Simulation summary

With PET-MAD-S 1.6 (machine-learned potential), we obtain for a neutral Te-on-Bi antisite (Te_Bi) in LiGeBiTe3 [P3m1, No. 156] (24-atom supercell, referenced to the pure elements) a defect formation energy of 1.40 eV.
Calculations on a neutral W self-interstitial (W_i) in TaW3S7Se [Cm, No. 8] (24-atom supercell, referenced to the pure elements) with rVV10 (remark: doubtful: the cells may differ in a second way, such as a distortion that only some of them made, so their differences needn't come from the stated change) yield a defect formation energy of 2.00 eV.
With r²SCAN, we obtain for the neutral In vacancy (V_In) in MgPd3In3 [R-3m, No. 166] (28-atom supercell, referenced to the pure elements) (remark: doubtful) a defect formation energy of 1.52 eV.
Calculations on the neutral O vacancy (V_O) (site 3 of 4) in CuI2O6 [P21/m, No. 11] (36-atom supercell, referenced to the pure elements) with r²SCAN+rVV10 yield a defect formation energy of 1.98 eV.
With LDA, we obtain for the neutral Ge vacancy (V_Ge) (site 3 of 7) in ordered Sn0.3Ge0.7 [Imm2, No. 44] (30-atom cell, Sn-rich growth conditions) a defect formation energy of 2.46 eV.
Calculations on the neutral Sb vacancy (V_Sb) in Sc4SbTe3 [Cmmm, No. 65] (32-atom supercell, referenced to the pure elements) with HSE06 (remark: doubtful: it includes the strain energy of another functional's geometry) yield a defect formation energy of 2.53 eV.
Calculations on the neutral Zr vacancy (V_Zr) (site 1 of 2) in zirconium diselenide (ZrSe2) [P63/mmc, No. 194] (36-atom cell, Se-rich growth conditions) with rVV10 yield a defect formation energy of 2.28 eV.
Calculations on a neutral Ni-on-Ag antisite (Ni_Ag) in Ni3AgAl4 [P4/mmm, No. 123] (32-atom supercell, referenced to the pure elements) with HSE06 (remark: doubtful: it includes the strain energy of another functional's geometry) yield a defect formation energy of -0.65 eV.
With LDA, we obtain for the neutral F vacancy (V_F) (site 1 of 3) in Rb3RhF6 [P-1, No. 2] (30-atom supercell, referenced to the pure elements) (remark: doubtful: it includes the strain energy of another functional's geometry) a defect formation energy of 4.94 eV.
With r²SCAN+SOC, we obtain for a neutral Ag-on-Rh antisite (Ag_Rh) in Rh2AgZn3 [P4/mmm, No. 123] (24-atom supercell, referenced to the pure elements) a defect formation energy of 0.81 eV.
Calculations on a neutral O vacancy (site 12 of 12) in PbBi3Fe3TiO12 [P1] (40-atom cell, from the pure elements) with HSE06 (remark: not the ground state; doubtful: it includes the strain energy of another functional's geometry) yield a defect formation energy of 4.31 eV.
Calculations on the neutral S vacancy (V_S) (3-fold site) in aluminum thiophosphate (AlPS4) [C2/m, No. 12] (48-atom supercell, referenced to the pure elements) with r²SCAN+rVV10 yield a defect formation energy of 1.53 eV.
With SCAN+rVV10, we obtain for the neutral Sc vacancy (V_Sc) (next to 6 N) in Sc3SnCN [P-3m1, No. 164] (36-atom supercell, referenced to the pure elements) (remark: doubtful: it includes the strain energy of another functional's geometry) a defect formation energy of 4.22 eV.
With r²SCAN, we obtain for a neutral Si-on-Cu antisite (Si_Cu) in BaCuSi [P213, No. 198] (24-atom supercell, referenced to the pure elements) a defect formation energy of -0.15 eV.
With MACE-MPA-0 (machine-learned potential), we obtain for the neutral Fe vacancy (V_Fe) (site 1 of 3) in Fe3Co [P4/nmm, No. 129] (32-atom cell, Co-rich growth conditions) a defect formation energy of 2.12 eV.
Calculations on the neutral Zn vacancy (V_Zn) (site 2 of 7) in Zn7S6Se [R3m, No. 160] (42-atom supercell, referenced to the pure elements) with HSE06 (remark: doubtful: it includes the strain energy of another functional's geometry) yield a defect formation energy of 5.14 eV.
Calculations on a neutral Bi self-interstitial (Bi_i) in Ir2BiO6 [P-31m, No. 162] (27-atom supercell, referenced to the pure elements) with HSE06 (remark: not the ground state; doubtful: it includes the strain energy of another functional's geometry) yield a defect formation energy of 1.29 eV.
Calculations on a neutral interstitial F atom (F_i) in Na5HCl4 [I4/mmm, No. 139] (30-atom supercell, referenced to the pure elements) with SevenNet-0 (machine-learned potential) yield a defect formation energy of -1.88 eV.
With r²SCAN, we obtain for a neutral Y interstitial in Y6ZnGeN8 [P-42m] (32-atom cell, from the pure elements) a defect formation energy of -1.14 eV.
With HSE06, we obtain for the neutral La vacancy (V_La) (site 1 of 3) in SrLa3Au4 [P4/mmm, No. 123] (32-atom supercell, referenced to the pure elements) (remark: doubtful: it includes the strain energy of another functional's geometry) a defect formation energy of 1.80 eV.
With PET-OMAD-S (machine-learned potential), we obtain for the neutral N vacancy (V_N) (next to 1 Mg and 5 Sc) in MgSc6HfN8 [C2/m, No. 12] (48-atom supercell, referenced to the pure elements) a defect formation energy of 3.57 eV.
With MACE-MPA-0 (machine-learned potential), we obtain for the neutral O vacancy (V_O) (site 4 of 4) in lutetium pyrosilicate (Lu2Si2O7) [P41212, No. 92] (44-atom supercell, referenced to the pure elements) a defect formation energy of 5.93 eV.
With r²SCAN+SOC, we obtain for a neutral Ag-on-Sn antisite in Ag2SnSb [P21/m] (32-atom cell, from the pure elements) (remark: doubtful: it includes the strain energy of another functional's geometry) a defect formation energy of 0.11 eV.
Calculations on a neutral Pb vacancy (site 1 of 2) in Pb4SnS5 [C2/m] (30-atom cell, from the pure elements) with optB88-vdW (remark: doubtful: it includes the strain energy of another functional's geometry) yield a defect formation energy of 2.32 eV.
Calculations on a neutral Zn vacancy in Y3PdZn3Si2 [P31m] (27-atom cell, from the pure elements) with PET-OMAD-S (machine-learned potential) yield a defect formation energy of 1.68 eV.
With SG4, we obtain for the neutral Cu vacancy (V_Cu) (next to 9 Cu and 3 Ge) in Cu5Ge [R32, No. 155] (24-atom cell, Cu-rich growth conditions) (remark: doubtful: it includes the strain energy of another functional's geometry) a defect formation energy of 0.83 eV.
With HSE06, we obtain for a neutral P-on-Al antisite (P_Al) (site 2 of 3) in Al6P5Sb [C2, No. 5] (36-atom supercell, referenced to the pure elements) (remark: doubtful: it includes the strain energy of another functional's geometry) a defect formation energy of 3.09 eV.
With r²SCAN, we obtain for a neutral Mo vacancy in Ti3Mo3Ge2Si [P31m] (27-atom cell, from the pure elements) a defect formation energy of 1.50 eV.
With HSE06, we obtain for the neutral Sc vacancy (V_Sc) (site 2 of 2) in YSc3Al2N6 [P2/m, No. 10] (24-atom supercell, referenced to the pure elements) (remark: doubtful: it includes the strain energy of another functional's geometry) a defect formation energy of 9.74 eV.
Calculations on a neutral Pd-on-Al antisite (Pd_Al) in Ta2PdAl3 [P63/mmc, No. 194] (36-atom supercell, referenced to the pure elements) with PBEsol yield a defect formation energy of 0.36 eV.
Calculations on the neutral Zn vacancy (V_Zn) in Cu3Zn [C2/m, No. 12] (32-atom cell, Zn-rich growth conditions) with r²SCAN (remark: doubtful) yield a defect formation energy of 1.47 eV.
With MACE-MPA-0 (machine-learned potential), we obtain for a neutral Ba vacancy in Ba2Mg17 [R-3m] (38-atom cell, Ba-rich) a defect formation energy of 2.49 eV.